zinc-blende gallium arsenide, Ga-site Mg next to antisite Ga on the As sublattice (Mg_{Ga}–Ga_{As}), energetically preferred configuration in each charge state; HSE; defect relaxation volume in charge state -1 at E_F = E_VBM: 12.3 Å3; relaxation volume ΔV_rel of the -1 charge state, Fermi energy at the conduction band edge: -6.4 Å3; sensitivity of the defect formation energy to biaxial tensile strain in the (001) plane, charge state -1, electron chemical potential at the VBM: -64 meV/%; strain derivative of the defect formation energy for uniaxial stress along [110] (tensile strain positive), charge state -1, E_F at the VBM, minimum over defect orientations: -68 meV/%; max ∂E_form/∂ε for [110] uniaxial stress, tension positive, maximum taken over orientations, charge state q = -1, ε_F = VBM: 5 meV/%
HfO2 [Pca21], Ta on Hf's site next to interstitial H, in its lowest form at each charge; r²SCAN (remark: not checked against measurements); Ω_rel at q = 0: -0.9 Å3; biaxial strain coefficient of the formation energy, (001) plane, tensile strain positive, charge state q = 0: 15 meV/%; formation energy change per unit tensile strain under [100] uniaxial stress, defect charge 0: 25 meV/%